Calculated properties

MnAlSi (I4mm) (temperature: 300, grain: 20, mass of: Al, mass: 10.8) was studied in Boltzmann equation in r²SCAN, with Al's mass set to 10.8, where its share of the lattice thermal conductivity that is tunnelling between modes at 300 K by the Boltzmann equation in r2SCAN, with one element's mass changed equals 0.00 %, its share of the heat-carrying phonons' scattering that is by four-phonon collisions at 300 K by the Boltzmann equation in r2SCAN, with one element's mass changed equals 4.0 %, its free path beyond which half of the heat is carried at 300 K by the Boltzmann equation in r2SCAN, with one element's mass changed equals 49.2 nm, its lattice thermal conductivity along a at 300 K by the Boltzmann equation in r2SCAN, with one element's mass changed equals 43.22 W/(m K), its lattice thermal conductivity along b at 300 K by the Boltzmann equation in r2SCAN, with one element's mass changed equals 43.22 W/(m K) and its lattice thermal conductivity along c at 300 K by the Boltzmann equation in r2SCAN, with one element's mass changed equals 34.79 W/(m K).
Within Boltzmann equation in r²SCAN, with Bi's mass set to 27, mullite-type Al₄Bi₂O₉ (temperature: 300, mass of: Bi, mass: 27.0) is found to have a share of the lattice thermal conductivity that is tunnelling between modes at 300 K by the Boltzmann equation in r2SCAN, with one element's mass changed of 5.89 %, a share of the heat-carrying phonons' scattering that is by four-phonon collisions at 300 K by the Boltzmann equation in r2SCAN, with one element's mass changed of 6.4 %, a free path beyond which half of the heat is carried at 300 K by the Boltzmann equation in r2SCAN, with one element's mass changed of 64.8 nm, a lattice thermal conductivity along a at 300 K by the Boltzmann equation in r2SCAN, with one element's mass changed of 9.67 W/(m K), a lattice thermal conductivity along b at 300 K by the Boltzmann equation in r2SCAN, with one element's mass changed of 11.04 W/(m K) and a lattice thermal conductivity along c at 300 K by the Boltzmann equation in r2SCAN, with one element's mass changed of 13.98 W/(m K).
Within Boltzmann equation in r²SCAN, with Cu's mass set to 20, WAlZnCuN₄ (I4̄, tetragonal) (temperature: 300, mass of: Cu, mass: 20.0) is found to have a share of the lattice thermal conductivity that is tunnelling between modes at 300 K by the Boltzmann equation in r2SCAN, with one element's mass changed of 0.72 %, a share of the heat-carrying phonons' scattering that is by four-phonon collisions at 300 K by the Boltzmann equation in r2SCAN, with one element's mass changed of 9.6 %, a free path beyond which half of the heat is carried at 300 K by the Boltzmann equation in r2SCAN, with one element's mass changed of 175.6 nm, a lattice thermal conductivity along a at 300 K by the Boltzmann equation in r2SCAN, with one element's mass changed of 18.32 W/(m K), a lattice thermal conductivity along b at 300 K by the Boltzmann equation in r2SCAN, with one element's mass changed of 18.32 W/(m K) and a lattice thermal conductivity along c at 300 K by the Boltzmann equation in r2SCAN, with one element's mass changed of 27.26 W/(m K).
Within Boltzmann equation in r²SCAN, with Pt's mass set to 75, post-perovskite PtCaO₃ (temperature: 300, mass of: Pt, mass: 75.0) is found to have a share of the lattice thermal conductivity that is tunnelling between modes at 300 K by the Boltzmann equation in r2SCAN, with one element's mass changed of 1.01 %, a share of the heat-carrying phonons' scattering that is by four-phonon collisions at 300 K by the Boltzmann equation in r2SCAN, with one element's mass changed of 5.8 %, a free path beyond which half of the heat is carried at 300 K by the Boltzmann equation in r2SCAN, with one element's mass changed of 30.7 nm, a lattice thermal conductivity along a at 300 K by the Boltzmann equation in r2SCAN, with one element's mass changed of 44.70 W/(m K), a lattice thermal conductivity along b at 300 K by the Boltzmann equation in r2SCAN, with one element's mass changed of 13.62 W/(m K) and a lattice thermal conductivity along c at 300 K by the Boltzmann equation in r2SCAN, with one element's mass changed of 20.93 W/(m K).
Within Boltzmann equation in r²SCAN+rVV10, with S's mass set to 79, VCs₃Te₃S (Pnma, orthorhombic) (temperature: 300, mass of: S, mass: 79.0) is found to have a share of the lattice thermal conductivity that is tunnelling between modes at 300 K by the Boltzmann equation in r2SCAN, with one element's mass changed of 56.00 %, a share of the heat-carrying phonons' scattering that is by four-phonon collisions at 300 K by the Boltzmann equation in r2SCAN, with one element's mass changed of 24.0 %, a free path beyond which half of the heat is carried at 300 K by the Boltzmann equation in r2SCAN, with one element's mass changed of 4.1 nm, a lattice thermal conductivity along a at 300 K by the Boltzmann equation in r2SCAN, with one element's mass changed of 0.19 W/(m K), a lattice thermal conductivity along b at 300 K by the Boltzmann equation in r2SCAN, with one element's mass changed of 0.19 W/(m K) and a lattice thermal conductivity along c at 300 K by the Boltzmann equation in r2SCAN, with one element's mass changed of 0.20 W/(m K).
Within Boltzmann equation in r²SCAN, with Si's mass set to 72.6, Be2GeSiN4 (Pmn21) (temperature: 300, grain: 20, mass of: Si, mass: 72.6) is found to have a share of the lattice thermal conductivity that is tunnelling between modes at 300 K by the Boltzmann equation in r2SCAN, with one element's mass changed of 0.18 %, a share of the heat-carrying phonons' scattering that is by four-phonon collisions at 300 K by the Boltzmann equation in r2SCAN, with one element's mass changed of 1.2 %, a free path beyond which half of the heat is carried at 300 K by the Boltzmann equation in r2SCAN, with one element's mass changed of 223.2 nm, a lattice thermal conductivity along a at 300 K by the Boltzmann equation in r2SCAN, with one element's mass changed of 122.13 W/(m K), a lattice thermal conductivity along b at 300 K by the Boltzmann equation in r2SCAN, with one element's mass changed of 69.21 W/(m K) and a lattice thermal conductivity along c at 300 K by the Boltzmann equation in r2SCAN, with one element's mass changed of 78.14 W/(m K).
Within Boltzmann equation in r²SCAN, with Hg's mass set to 65.4, ZnHgSe₂ (Pna2₁, orthorhombic) (temperature: 300, mass of: Hg, mass: 65.4) is found to have a share of the lattice thermal conductivity that is tunnelling between modes at 300 K by the Boltzmann equation in r2SCAN, with one element's mass changed of 11.00 %, a share of the heat-carrying phonons' scattering that is by four-phonon collisions at 300 K by the Boltzmann equation in r2SCAN, with one element's mass changed of 28.0 %, a free path beyond which half of the heat is carried at 300 K by the Boltzmann equation in r2SCAN, with one element's mass changed of 23.4 nm, a lattice thermal conductivity along a at 300 K by the Boltzmann equation in r2SCAN, with one element's mass changed of 1.53 W/(m K), a lattice thermal conductivity along b at 300 K by the Boltzmann equation in r2SCAN, with one element's mass changed of 1.73 W/(m K) and a lattice thermal conductivity along c at 300 K by the Boltzmann equation in r2SCAN, with one element's mass changed of 1.70 W/(m K).
Within Boltzmann equation in r²SCAN, with Rh's mass set to 69.7, Rh₂Al₄O₉ (P3̄c1, trigonal) (temperature: 300, mass of: Rh, mass: 69.7) is found to have a share of the lattice thermal conductivity that is tunnelling between modes at 300 K by the Boltzmann equation in r2SCAN, with one element's mass changed of 2.18 %, a share of the heat-carrying phonons' scattering that is by four-phonon collisions at 300 K by the Boltzmann equation in r2SCAN, with one element's mass changed of 1.8 %, a free path beyond which half of the heat is carried at 300 K by the Boltzmann equation in r2SCAN, with one element's mass changed of 99.0 nm, a lattice thermal conductivity along a at 300 K by the Boltzmann equation in r2SCAN, with one element's mass changed of 28.30 W/(m K), a lattice thermal conductivity along b at 300 K by the Boltzmann equation in r2SCAN, with one element's mass changed of 28.30 W/(m K) and a lattice thermal conductivity along c at 300 K by the Boltzmann equation in r2SCAN, with one element's mass changed of 28.09 W/(m K).
Within Boltzmann equation in r²SCAN, with Ge's mass set to 28, GePN₃ (Cc, monoclinic) (temperature: 300, mass of: Ge, mass: 28.0) is found to have a share of the lattice thermal conductivity that is tunnelling between modes at 300 K by the Boltzmann equation in r2SCAN, with one element's mass changed of 0.23 %, a share of the heat-carrying phonons' scattering that is by four-phonon collisions at 300 K by the Boltzmann equation in r2SCAN, with one element's mass changed of 5.9 %, a free path beyond which half of the heat is carried at 300 K by the Boltzmann equation in r2SCAN, with one element's mass changed of 279.3 nm, a lattice thermal conductivity along a at 300 K by the Boltzmann equation in r2SCAN, with one element's mass changed of 52.92 W/(m K), a lattice thermal conductivity along b at 300 K by the Boltzmann equation in r2SCAN, with one element's mass changed of 64.06 W/(m K) and a lattice thermal conductivity along c at 300 K by the Boltzmann equation in r2SCAN, with one element's mass changed of 73.03 W/(m K).
SiC₇ (P4̄3m, cubic) (temperature: 300, grain: 20, mass of: Si, mass: 12.0) was studied in Boltzmann equation in r²SCAN, with Si's mass set to 12, where its share of the lattice thermal conductivity that is tunnelling between modes at 300 K by the Boltzmann equation in r2SCAN, with one element's mass changed equals 0.00 %, its share of the heat-carrying phonons' scattering that is by four-phonon collisions at 300 K by the Boltzmann equation in r2SCAN, with one element's mass changed equals 1.0 %, its free path beyond which half of the heat is carried at 300 K by the Boltzmann equation in r2SCAN, with one element's mass changed equals 159.0 nm, its lattice thermal conductivity along a at 300 K by the Boltzmann equation in r2SCAN, with one element's mass changed equals 315.17 W/(m K), its lattice thermal conductivity along b at 300 K by the Boltzmann equation in r2SCAN, with one element's mass changed equals 315.17 W/(m K) and its lattice thermal conductivity along c at 300 K by the Boltzmann equation in r2SCAN, with one element's mass changed equals 315.17 W/(m K).
Within Boltzmann equation in r²SCAN, with Sn's mass set to 178.5, SnHfO₄ (Pmn2₁, orthorhombic) (temperature: 300, grain: 20, mass of: Sn, mass: 178.5) is found to have a share of the lattice thermal conductivity that is tunnelling between modes at 300 K by the Boltzmann equation in r2SCAN, with one element's mass changed of 2.20 %, a share of the heat-carrying phonons' scattering that is by four-phonon collisions at 300 K by the Boltzmann equation in r2SCAN, with one element's mass changed of 3.9 %, a free path beyond which half of the heat is carried at 300 K by the Boltzmann equation in r2SCAN, with one element's mass changed of 64.5 nm, a lattice thermal conductivity along a at 300 K by the Boltzmann equation in r2SCAN, with one element's mass changed of 36.61 W/(m K), a lattice thermal conductivity along b at 300 K by the Boltzmann equation in r2SCAN, with one element's mass changed of 20.84 W/(m K) and a lattice thermal conductivity along c at 300 K by the Boltzmann equation in r2SCAN, with one element's mass changed of 22.12 W/(m K).
Within Boltzmann equation in r²SCAN, with Br's mass set to 35.5, MgNaBrCl₂ (Pnma, orthorhombic) (temperature: 300, mass of: Br, mass: 35.5) is found to have a share of the lattice thermal conductivity that is tunnelling between modes at 300 K by the Boltzmann equation in r2SCAN, with one element's mass changed of 30.00 %, a share of the heat-carrying phonons' scattering that is by four-phonon collisions at 300 K by the Boltzmann equation in r2SCAN, with one element's mass changed of 14.0 %, a free path beyond which half of the heat is carried at 300 K by the Boltzmann equation in r2SCAN, with one element's mass changed of 8.5 nm, a lattice thermal conductivity along a at 300 K by the Boltzmann equation in r2SCAN, with one element's mass changed of 1.53 W/(m K), a lattice thermal conductivity along b at 300 K by the Boltzmann equation in r2SCAN, with one element's mass changed of 1.38 W/(m K) and a lattice thermal conductivity along c at 300 K by the Boltzmann equation in r2SCAN, with one element's mass changed of 1.34 W/(m K).
Within Boltzmann equation in r²SCAN+rVV10, with P's mass set to 80, MoP₂S₂ (P3m1, trigonal) (temperature: 300, mass of: P, mass: 80.0) is found to have a share of the lattice thermal conductivity that is tunnelling between modes at 300 K by the Boltzmann equation in r2SCAN, with one element's mass changed of 0.00 %, a share of the heat-carrying phonons' scattering that is by four-phonon collisions at 300 K by the Boltzmann equation in r2SCAN, with one element's mass changed of 10.0 %, a free path beyond which half of the heat is carried at 300 K by the Boltzmann equation in r2SCAN, with one element's mass changed of 98.1 nm, a lattice thermal conductivity along a at 300 K by the Boltzmann equation in r2SCAN, with one element's mass changed of 67.90 W/(m K), a lattice thermal conductivity along b at 300 K by the Boltzmann equation in r2SCAN, with one element's mass changed of 67.90 W/(m K) and a lattice thermal conductivity along c at 300 K by the Boltzmann equation in r2SCAN, with one element's mass changed of 0.72 W/(m K).
Mg2GeO4 (Fd-3m) (temperature: 300, mass of: Mg, mass: 58.7) was studied in Boltzmann equation in r²SCAN, with Mg's mass set to 58.7, where its share of the lattice thermal conductivity that is tunnelling between modes at 300 K by the Boltzmann equation in r2SCAN, with one element's mass changed equals 1.69 %, its share of the heat-carrying phonons' scattering that is by four-phonon collisions at 300 K by the Boltzmann equation in r2SCAN, with one element's mass changed equals 3.3 %, its free path beyond which half of the heat is carried at 300 K by the Boltzmann equation in r2SCAN, with one element's mass changed equals 158.1 nm, its lattice thermal conductivity along a at 300 K by the Boltzmann equation in r2SCAN, with one element's mass changed equals 29.61 W/(m K), its lattice thermal conductivity along b at 300 K by the Boltzmann equation in r2SCAN, with one element's mass changed equals 29.61 W/(m K) and its lattice thermal conductivity along c at 300 K by the Boltzmann equation in r2SCAN, with one element's mass changed equals 29.61 W/(m K).
ZrGe₂O₆ (P3̄1m, trigonal) (temperature: 300, mass of: Ge, mass: 118.7) was studied in Boltzmann equation in r²SCAN, with Ge's mass set to 118.7, where its share of the lattice thermal conductivity that is tunnelling between modes at 300 K by the Boltzmann equation in r2SCAN, with one element's mass changed equals 2.00 %, its share of the heat-carrying phonons' scattering that is by four-phonon collisions at 300 K by the Boltzmann equation in r2SCAN, with one element's mass changed equals 2.0 %, its free path beyond which half of the heat is carried at 300 K by the Boltzmann equation in r2SCAN, with one element's mass changed equals 51.4 nm, its lattice thermal conductivity along a at 300 K by the Boltzmann equation in r2SCAN, with one element's mass changed equals 17.04 W/(m K), its lattice thermal conductivity along b at 300 K by the Boltzmann equation in r2SCAN, with one element's mass changed equals 17.04 W/(m K) and its lattice thermal conductivity along c at 300 K by the Boltzmann equation in r2SCAN, with one element's mass changed equals 15.01 W/(m K).
Within Boltzmann equation in r²SCAN+rVV10, with K's mass set to 132.9, TlK₂AsTe₃ (P2₁3, cubic) (temperature: 300, mass of: K, mass: 132.9) is found to have a share of the lattice thermal conductivity that is tunnelling between modes at 300 K by the Boltzmann equation in r2SCAN, with one element's mass changed of 37.21 %, a share of the heat-carrying phonons' scattering that is by four-phonon collisions at 300 K by the Boltzmann equation in r2SCAN, with one element's mass changed of 10.0 %, a free path beyond which half of the heat is carried at 300 K by the Boltzmann equation in r2SCAN, with one element's mass changed of 12.1 nm, a lattice thermal conductivity along a at 300 K by the Boltzmann equation in r2SCAN, with one element's mass changed of 0.31 W/(m K), a lattice thermal conductivity along b at 300 K by the Boltzmann equation in r2SCAN, with one element's mass changed of 0.31 W/(m K) and a lattice thermal conductivity along c at 300 K by the Boltzmann equation in r2SCAN, with one element's mass changed of 0.31 W/(m K).
Be3As2 (P42/nmc) (temperature: 300, mass of: Be, mass: 24.3) was studied in Boltzmann equation in r²SCAN, with Be's mass set to 24.3, where its share of the lattice thermal conductivity that is tunnelling between modes at 300 K by the Boltzmann equation in r2SCAN, with one element's mass changed equals 9.49 %, its share of the heat-carrying phonons' scattering that is by four-phonon collisions at 300 K by the Boltzmann equation in r2SCAN, with one element's mass changed equals 12.4 %, its free path beyond which half of the heat is carried at 300 K by the Boltzmann equation in r2SCAN, with one element's mass changed equals 21.1 nm, its lattice thermal conductivity along a at 300 K by the Boltzmann equation in r2SCAN, with one element's mass changed equals 8.23 W/(m K), its lattice thermal conductivity along b at 300 K by the Boltzmann equation in r2SCAN, with one element's mass changed equals 8.23 W/(m K) and its lattice thermal conductivity along c at 300 K by the Boltzmann equation in r2SCAN, with one element's mass changed equals 5.32 W/(m K).
ZnAl2GeN4 (I-42m) (temperature: 300, mass of: Ge, mass: 28.1) was studied in Boltzmann equation in r²SCAN, with Ge's mass set to 28.1, where its share of the lattice thermal conductivity that is tunnelling between modes at 300 K by the Boltzmann equation in r2SCAN, with one element's mass changed equals 0.25 %, its share of the heat-carrying phonons' scattering that is by four-phonon collisions at 300 K by the Boltzmann equation in r2SCAN, with one element's mass changed equals 2.6 %, its free path beyond which half of the heat is carried at 300 K by the Boltzmann equation in r2SCAN, with one element's mass changed equals 400.7 nm, its lattice thermal conductivity along a at 300 K by the Boltzmann equation in r2SCAN, with one element's mass changed equals 69.61 W/(m K), its lattice thermal conductivity along b at 300 K by the Boltzmann equation in r2SCAN, with one element's mass changed equals 69.61 W/(m K) and its lattice thermal conductivity along c at 300 K by the Boltzmann equation in r2SCAN, with one element's mass changed equals 72.67 W/(m K).
Within Boltzmann equation in r²SCAN, with N's mass set to 2, Ga₂ZnGeN₄ (I4̄2m, tetragonal) (temperature: 300, mass of: N, mass: 2.0) is found to have a share of the lattice thermal conductivity that is tunnelling between modes at 300 K by the Boltzmann equation in r2SCAN, with one element's mass changed of 0.00 %, a share of the heat-carrying phonons' scattering that is by four-phonon collisions at 300 K by the Boltzmann equation in r2SCAN, with one element's mass changed of 2.0 %, a free path beyond which half of the heat is carried at 300 K by the Boltzmann equation in r2SCAN, with one element's mass changed of 559.9 nm, a lattice thermal conductivity along a at 300 K by the Boltzmann equation in r2SCAN, with one element's mass changed of 117.33 W/(m K), a lattice thermal conductivity along b at 300 K by the Boltzmann equation in r2SCAN, with one element's mass changed of 117.33 W/(m K) and a lattice thermal conductivity along c at 300 K by the Boltzmann equation in r2SCAN, with one element's mass changed of 129.07 W/(m K).
Within Boltzmann equation in r²SCAN+D4, with Mo's mass set to 183.8, MoO₂ (P6₃/mmc, hexagonal) (temperature: 300, mass of: Mo, mass: 183.8) is found to have a share of the lattice thermal conductivity that is tunnelling between modes at 300 K by the Boltzmann equation in r2SCAN, with one element's mass changed of 0.02 %, a share of the heat-carrying phonons' scattering that is by four-phonon collisions at 300 K by the Boltzmann equation in r2SCAN, with one element's mass changed of 1.1 %, a free path beyond which half of the heat is carried at 300 K by the Boltzmann equation in r2SCAN, with one element's mass changed of 213.5 nm, a lattice thermal conductivity along a at 300 K by the Boltzmann equation in r2SCAN, with one element's mass changed of 175.95 W/(m K), a lattice thermal conductivity along b at 300 K by the Boltzmann equation in r2SCAN, with one element's mass changed of 175.95 W/(m K) and a lattice thermal conductivity along c at 300 K by the Boltzmann equation in r2SCAN, with one element's mass changed of 2.37 W/(m K).
Within Boltzmann equation in r²SCAN, with Ge's mass set to 118.7, CdGeP₂ chalcopyrite (temperature: 300, mass of: Ge, mass: 118.7) is found to have a share of the lattice thermal conductivity that is tunnelling between modes at 300 K by the Boltzmann equation in r2SCAN, with one element's mass changed of 0.60 %, a share of the heat-carrying phonons' scattering that is by four-phonon collisions at 300 K by the Boltzmann equation in r2SCAN, with one element's mass changed of 12.9 %, a free path beyond which half of the heat is carried at 300 K by the Boltzmann equation in r2SCAN, with one element's mass changed of 313.6 nm, a lattice thermal conductivity along a at 300 K by the Boltzmann equation in r2SCAN, with one element's mass changed of 16.94 W/(m K), a lattice thermal conductivity along b at 300 K by the Boltzmann equation in r2SCAN, with one element's mass changed of 16.94 W/(m K) and a lattice thermal conductivity along c at 300 K by the Boltzmann equation in r2SCAN, with one element's mass changed of 17.14 W/(m K).
Within Boltzmann equation in r²SCAN, with Rh's mass set to 27, RhBO3 (R-3c) (temperature: 300, mass of: Rh, mass: 27.0) is found to have a share of the lattice thermal conductivity that is tunnelling between modes at 300 K by the Boltzmann equation in r2SCAN, with one element's mass changed of 1.00 %, a share of the heat-carrying phonons' scattering that is by four-phonon collisions at 300 K by the Boltzmann equation in r2SCAN, with one element's mass changed of 5.0 %, a free path beyond which half of the heat is carried at 300 K by the Boltzmann equation in r2SCAN, with one element's mass changed of 75.3 nm, a lattice thermal conductivity along a at 300 K by the Boltzmann equation in r2SCAN, with one element's mass changed of 70.49 W/(m K), a lattice thermal conductivity along b at 300 K by the Boltzmann equation in r2SCAN, with one element's mass changed of 70.49 W/(m K) and a lattice thermal conductivity along c at 300 K by the Boltzmann equation in r2SCAN, with one element's mass changed of 75.73 W/(m K).
InAlB₂O₆ (R3̄, rhombohedral) (temperature: 300, mass of: Al, mass: 114.8) was studied in Boltzmann equation in r²SCAN, with Al's mass set to 114.8, where its share of the lattice thermal conductivity that is tunnelling between modes at 300 K by the Boltzmann equation in r2SCAN, with one element's mass changed equals 1.41 %, its share of the heat-carrying phonons' scattering that is by four-phonon collisions at 300 K by the Boltzmann equation in r2SCAN, with one element's mass changed equals 3.1 %, its free path beyond which half of the heat is carried at 300 K by the Boltzmann equation in r2SCAN, with one element's mass changed equals 77.3 nm, its lattice thermal conductivity along a at 300 K by the Boltzmann equation in r2SCAN, with one element's mass changed equals 18.29 W/(m K), its lattice thermal conductivity along b at 300 K by the Boltzmann equation in r2SCAN, with one element's mass changed equals 18.29 W/(m K) and its lattice thermal conductivity along c at 300 K by the Boltzmann equation in r2SCAN, with one element's mass changed equals 16.71 W/(m K).